transition-state theory on rev-vdW-DF2//r2SCAN+rVV10 (no better than guessing on published processes) run on bare Ru(0001) versus α-cristobalite SiO2(101) with 4.9 single silanols per nm², initial uptake of (1-ethyl-1,4-cyclohexadiene)(ethylbenzene)ruthenium with no inhibitor, precursor at 10 Pa (remark: this method missed its lab check on sticking probabilities; first steps on ideal surfaces, not a film's selectivity; the limits are for a further step that takes 1 s or no time; this approach missed its lab check on selectivity; uptake on Ru(0001) may be too high; uptake on hydroxylated cristobalite is rough) finished: lower limit of log10 of the uptake rate on Ru(0001) over that on hydroxylated cristobalite (150 °C) = 9.3, lower limit of log10 of the uptake rate on Ru(0001) over that on hydroxylated cristobalite (250 °C) = 8.7, lower limit of log10 of the uptake rate on Ru(0001) over that on hydroxylated cristobalite (350 °C) = 8.3, upper limit of log10 of the uptake rate on Ru(0001) over that on hydroxylated cristobalite (150 °C) = 16.8, upper limit of log10 of the uptake rate on Ru(0001) over that on hydroxylated cristobalite (250 °C) = 16.5, upper limit of log10 of the uptake rate on Ru(0001) over that on hydroxylated cristobalite (350 °C) = 14.8
transition-state theory on rev-vdW-DF2//r2SCAN+rVV10 run on bare Co(0001), reaction CoCp(CO)2 → Co(CO)2* + C5H5* (CoCp(CO)2 = dicarbonyl(cyclopentadienyl)cobalt), 0.84 nm² cell, gas at 10 Pa (remark: this method missed its lab check on sticking probabilities; a higher saddle may lie on the way; a lower path may exist; a structure isn't fully relaxed; an unconfirmed saddle; other bonds change too; the product can fall back, so it assumes a further step that takes 1 s; with estimated vibrations) finished: log10 of the net rate per site in s⁻¹ at 150 °C, ignoring competing reactions = 1.9, log10 of the net rate per site in s⁻¹ at 250 °C, ignoring competing reactions = 1.6, log10 of the net rate per site in s⁻¹ at 350 °C, ignoring competing reactions = 1.4, log10 of the net rate per site in s⁻¹ at 450 °C, ignoring competing reactions = 1.3
r2SCAN+rVV10 run on bare W(110) slab, reaction Mo(C6H6)2 → C12H11Mo* + H* (by C-H scission) at a full inhibitor layer of aniline (bound by aniline → C6H6N* + ½ H2; 2.7 per nm²), less one molecule per cell,, 1.48 nm² cell (remark: not checked against measurements; a spectator ligand has slipped on or left its metal; a structure isn't fully relaxed; an unconfirmed saddle; other bonds change too) finished: transition-state energy referenced to the reactants at infinite separation = -1.65 eV, ΔETS, inhibited minus uninhibited surface, each at its best site = 2.19 eV
ωB97M-V//r2SCAN+rVV10 run on non-crystalline HfO2 with 6.7 surface OH groups per square nanometer, ZrCl4 adsorbed on a full inhibitor layer of butanethiol (bound by BuSH + OH* → C4H9S* + H2O; 3.3 per nm²), 1.19 nm² cell (remark: not checked against measurements; includes a rearrangement of the surface; one patch of a glass that a learned potential made) finished: E_ads of the molecule (negative = bound) = -1.75 eV
transition-state theory on rev-vdW-DF2//r2SCAN+rVV10 run on amorphous MoO3 with 4.1 OH/nm² (model of the native oxide on Mo), dimethylbis(methylcyclopentadienyl)hafnium adsorbed, 1.46 nm² cell (remark: not checked against measurements; one patch of a glass that a learned potential made) finished: Arrhenius activation energy of molecular desorption at 250 °C = 0.69 eV, decadic logarithm of the molecular desorption rate constant in s⁻¹ at 150 °C = 9.3, decadic logarithm of the molecular desorption rate constant in s⁻¹ at 250 °C = 10.9, decadic logarithm of the molecular desorption rate constant in s⁻¹ at 350 °C = 12.0, decadic logarithm of the molecular desorption rate constant in s⁻¹ at 450 °C = 12.7
r2SCAN+rVV10 run on a-Si3N4 with 4.3 NH2/nm² and 4.3 NH/nm², reaction N-H* + Ir(MeCp)(chd) → N-Ir(chd)* + MeCpH (Ir(MeCp)(chd) = (1,3-cyclohexadiene)(methylcyclopentadienyl)iridium), 1.16 nm² cell (remark: includes a surface proton's move; its edge-sharing tetrahedra may be unusually reactive; one patch of a glass that a learned potential made; the slab has a lower form) finished: product-state length of the newly formed Ir–N bond = 2.20 Å
transition-state theory on HSE06-D3(BJ)//r2SCAN+rVV10 run on OH-covered wurtzite CoO(0001) (5.7 bridging OH/nm²) as a model for the native oxide on Co, reaction Ru(tmm)(CO)3 → Ru(tmm)(CO)2* + CO (Ru(tmm)(CO)3 = tricarbonyl(trimethylenemethane)ruthenium) at a full inhibitor layer of ethanol (bound by EtOH + OH* → C2H5O* + H2O; 5.7 per nm²), 1.40 nm² cell, gas at 10 Pa (remark: not checked against measurements; from a constrained structure, not a true saddle; the final products' energy is unknown; the inhibitors move aside, over an unknown barrier; with estimated vibrations) finished: log10 of the net rate per site in s⁻¹ at 150 °C, ignoring competing reactions = -62.1, log10 of the net rate per site in s⁻¹ at 250 °C, ignoring competing reactions = -50.4, log10 of the net rate per site in s⁻¹ at 350 °C, ignoring competing reactions = -42.4
rev-vdW-DF2//r2SCAN+rVV10 run on bare TiN(100), reaction [C6H6N]* + CCTBA → [C6H6N]Co2(CO)5(C6H10)* + CO (CCTBA = dicobalt hexacarbonyl tert-butylacetylene) at a full inhibitor layer of aniline (bound by aniline → C6H6N* + ½ H2; 4.5 per nm²), 1.78 nm² cell (remark: not checked against measurements; from a constrained structure, not a true saddle) finished: transition-state energy referenced to the reactants at infinite separation = 5.47 eV, reaction barrier from the adsorbed state = 6.01 eV
ωB97M-V//r2SCAN+rVV10 run on OCH3-functionalized α-cristobalite SiO2(101) (4.9 groups nm⁻²), reaction Ru(tmm)(CO)3 → Ru(tmm)(CO)2* + CO (Ru(tmm)(CO)3 = tricarbonyl(trimethylenemethane)ruthenium), 1.63 nm² cell (remark: r2SCAN+rVV10 missed its lab check on barriers) finished: reaction barrier from the adsorbed state = 1.67 eV, transition-state energy referenced to the reactants at infinite separation = 1.11 eV
rev-vdW-DF2//r2SCAN+rVV10 run on Si0.5Ge0.5(100) carrying OH on the Si and H on the Ge of each dimer, alternately on either side of the row, tetrakis(dimethylamido)hafnium adsorbed, 1.22 nm² cell (remark: not checked against measurements; one random arrangement of the alloy) finished: E_ads of the molecule (negative = bound) = -0.90 eV
transition-state theory on HSE06-D3(BJ)//r2SCAN+rVV10 run on hydroxylated rutile SnO2(110) carrying 4.7 terminal OH per nm² and 4.7 bridging OH per nm², HfCl4 adsorbed on a full inhibitor layer of (dimethylamino)trimethylsilane (bound by SiMe3(NMe2) + H* → SiC3H9* + C2H7N; 2.3 per nm²), less one molecule per cell,, 1.29 nm² cell, gas at 10 Pa (remark: not checked against measurements; sensitive to the slab's thickness; with estimated vibrations) finished: log10 of the equilibrium fractional coverage by the intact molecule at 250 °C, ignoring reactions = 0.0
optB88-vdW//r2SCAN+rVV10 run on Ru(0001), with a full layer of H in fcc hollows, reaction Hf(NMe2)4 → Hf(NMe2)3* + NMe2* (Hf(NMe2)4 = tetrakis(dimethylamido)hafnium), 1.01 nm² cell (remark: not checked against measurements) finished: reaction energy from the separated reactants to the adsorbed products = -0.67 eV